First-principles data

the reaction Al(CH3)2F* → Al(CH3)F* + CH3* on Al-terminated D023-ZrAl3(110) by harmonic transition-state theory on r2SCAN+rVV10//rev-vdW-DF2 (remark: the same calculation in rev-vdW-DF2 missed its lab check on barriers) -> log10(k1/s⁻¹), forward step, T = 200 °C 12.4, log10(k1/s⁻¹), forward step, T = 300 °C 12.5, log10(k1/s⁻¹), forward step, T = 400 °C 12.5, log10 of the reverse rate constant in s⁻¹ at 300 °C, per site at unit coverages 11.9, log10 of the reactive sticking coefficient at 300 °C 0.0
reaction H2* → 2 H* on Ru/Si-terminated CsCl-type RuSi(110) precovered with 14.4 Si per nm², cell cross-section 0.97 nm^2 by harmonic transition-state theory on rev-vdW-DF2 (remark: this method missed its lab check on clean surfaces' barriers; the surface itself rearranges) -> log10 of the reverse rate constant in s⁻¹ at 300 °C, per site at unit coverages 2.1
wurtzite ZnO(10-10) bearing 11.9 F per nm² after fluorination, Cl atom (bonded to 2 Zn of the surface) of reacted SiCl4 (split into Cl3Si (on O) and Cl (on Zn)), surface coverage 0.75 nm⁻² by HSE06 ΔSCF on r2SCAN+rVV10 geometries (remark: not checked against measurements; the surface is metastable, as it has a lower form; other products may be lower) -> Cl 2p3/2 core-level shift (CLS) from the line of Cl bound to Si in gas-phase SiCl₄ -0.99 eV
gaseous SbH2I, name: dihydridoiodoantimony by binary-encounter-Bethe (BEB) theory on G0W0 levels//ωB97X-D3(BJ) (remark: not checked against measurements) -> total ionisation cross section σ_ion for 70 eV electrons 11.3 Å², total ionisation cross section σ_ion for 100 eV electrons 10.2 Å², total ionisation cross section σ_ion for 200 eV electrons 7.22 Å², total ionisation cross section σ_ion for 500 eV electrons 3.89 Å², total ionisation cross section σ_ion for 1000 eV electrons 2.28 Å²
NH₂/NH-terminated β-Si₃N₄(0001) (6.0 NH₂ nm⁻², 6.0 NH nm⁻²), band of the Si-H stretch of SiH bonded to two Cl and N (one mode per cell) at the reacting site after the step N-H* + SiHCl3 → N-SiHCl2* + HCl, supercell cross-section 1.5 nm² by DFT-PBEsol (remark: such values missed their lab check in r2SCAN+rVV10; the product may have lower forms) -> harmonic frequency ω 2186 cm⁻¹
periclase (MgO), Li atom occupying a Mg lattice site adjacent to a B atom occupying a Mg lattice site, charge +1, spin 1/2, about Cs symmetry, nucleus: Mg with 6 O at 2.00 to 2.20 Å, 2.2 Å from the atom with the most spin by PBEsol on HSE06 geometries (remark: HSE06, which gave the structure, may spread the hole too far; the isotropic part lacks core polarization) -> isotropic part of the ²⁵Mg hyperfine tensor 2.69 MHz, ²⁵Mg axial hyperfine parameter b (A∥ = a + 2b) -0.46 MHz
the reactant complex of the gas-phase oxidative addition Ru(CH2CHCH2)2 + CH4 → RuH(CH2CHCH2)2(CH3), singlet by ωB97X-D3(BJ) -> entropy relative to the separated reactants at 298 K and 1 bar -128.1 J/(mol K), Hirshfeld fragment charge (first reactant) -0.06 e
CH₃CCH* → CH₂CCH* + H* on Al/Cu-terminated η2-CuAl(001) (axes b < c < a) by rev-vdW-DF2 (remark: not checked against measurements) -> energy of reaction with all species adsorbed separately 0.27 eV
zinc-blende InP (F-43m), Cd on In's site next to Se on P's site, in its lowest form at each charge by DFT (r2SCAN) -> lowest principal elastic dipole moment at charge 0 (positive sign: defect expands the lattice) 2.3 eV, middle principal value of the elastic dipole tensor Pij at q = 0 (positive = expands the crystal) 2.9 eV, elastic dipole tensor, max. principal value (q = 0, > 0 for expansion) 2.9 eV
CdTe (F-43m, cubic), under uniaxial compression along [110], all other stress components relaxed by DFT (r2SCAN) -> separation of the cadmium–tellurium neighbours most extended by the load at 10% applied compressive strain 2.809 Å
an extra Ge atom in amorphous Ni60Nb40, relaxed from the largest voids, mean over sites by DFT (r2SCAN) (remark: a learned potential made the glass) -> Bader charge of Ge at rest -0.45 e, Bader volume of Ge at rest 14.9 Å3, magnetic moment of Ge at rest (not at a saddle point) 0 μB, distance from Ge to its nearest neighbor at rest 2.28 Å
the aqueous equilibrium [Pt(OH)4(H2O)2] + HSO4⁻ + H⁺ ⇌ [Pt(SO4)(OH)2(H2O)3] + H2O, ligand, in any protonation state: sulfate by r2SCAN-D4/SMD//B3LYP-D4 with 12 explicit outer waters (remark: not checked against measurements, and ωB97M-V/SMD's mean absolute error on binding constants is 2.5 log units) -> log10 equilibrium constant (25 °C) 2.7